compound, case, functional, remark, "impurity segregation energy at its preferred segregation site, relative to its preferred site in bulk copper (negative if bound) [eV]"
O at the Σ27 (115)[1-10] symmetric tilt grain boundary in fcc Cu, 1.0 solute atoms/nm², RPBE, the same calculation in r2SCAN missed its lab check; may depend on the cell's size, -0.67